[DD-PBE0] As substituting for Si at the Σ9 (221)[1-10] symmetric tilt grain boundary in diamond-cubic Si, charge 0, one solute atom per 1.33 nm² (remark: not checked against measurements; a carrier is delocalized, so it depends on the cell's size; its electronic state is unsure): segregation energy at the preferred site with respect to the substitutional position in bulk Si (negative = exothermic) = -0.18 eV